Computed values

| Compound | Theory | Activation energy from the adsorbed reactant [eV] |
|---|---|---|
| CH₂C* → CH₂* + C* on Al-terminated RuAl(100) | RPBE//rev-vdW-DF2 | 1.61 |